Calculated properties

Zn8S3Se5 (space group R3m), neutral Se vacancy (site 4 of 5), 48-atom cell
functional: DFT-HSE06
computed widest gap near the Fermi level: 2.376 eV
computed gap between filled and empty levels: 2.376 eV

Si4As3NO2 (space group P1)
functional: DFT-PBEsol
remark: doubtful: the cell and its end members may not have kept one structure
energy of mixing from Si2N2O and Si2As2O in the Cmc21 structure: 102.1 meV/atom

Ir₄Co₅ (space group I4/mmm)
functional: AM05
density of states within about 0.4 eV of the Fermi level: 1.406 states/eV per atom
spin polarisation near the Fermi level: -8.15 %
largest spin moment on one atom: 1.186 μB

MgCu₅Ga₂ (space group P4/mmm), neutral O interstitial, 32-atom cell, from the pure elements
functional: r2SCAN+D3(BJ)
remark: doubtful: it includes the strain energy of another functional's geometry
defect formation energy: -2.10 eV

Zr₂InAl (space group I4/mmm)
functional: DFT-PBEsol
volume: 20.0 Å³ per atom

AuSnAs (space group P3m1), Bi substituting for Sn, 1 in 9
functional: DFT-r2SCAN
density of states within about 0.4 eV of the Fermi level: 0.472 states/eV per atom

Ga₈Sn(110) (space group I4/mmm), 12.3 Å film
functional: DFT-r2SCAN
work function: 4.38 eV

Ti₂RhNiSb₂ (space group R3m), Ga replacing Sb (next to 3 Ni, 1 Rh and 6 Ti), 1 in 8
functional: DFT-HSE06
density of states within about 0.4 eV of the Fermi level: 0.403 states/eV per atom

tetragonal H₆PNO₄, Si replacing P, 1 in 4
functional: PBEsol+D3(BJ)
net spin moment of the cell: 1 μB

tetragonal YNbO₄(001), 13.6 Å film
functional: DFT (LDA)
remark: doubtful: it includes the strain energy of another functional's geometry
surface energy: 1.14 J/m²

La₂Co₃RuGe₄ (space group P-4m2), neutral missing Ge atom (next to 2 Co and 2 Ru), 30-atom cell, from the pure elements
functional: r2SCAN+rVV10
remark: doubtful: it includes the strain energy of another functional's geometry
defect formation energy: 3.31 eV

Cd₃PCl₃ (space group Pm), N replacing P, 1 in 4
functional: r2SCAN+rVV10
substitution energy: 1.05 eV

Mg₃Au₂In(110) (space group Pmc2₁), 4.0 Å film
functional: DFT-PBEsol
computed band gap: 0.00 eV

CaPdO₃ (space group Cmcm), neutral Pd-on-Ca antisite, 30-atom cell, from the pure elements
functional: DFT-HSE06
remark: doubtful: it includes the strain energy of another functional's geometry
defect formation energy: 6.77 eV

Mg₆InSn (space group P4/mmm), Pb replacing In, 1 in 8
functional: TM
remark: doubtful: it includes the strain energy of another functional's geometry
substitution energy: 0.19 eV

Ti₃Ni₄As₄ (space group I-42m), P replacing As (site 2 of 2), 1 in 12
functional: DFT-r2SCAN
substitution energy: -0.34 eV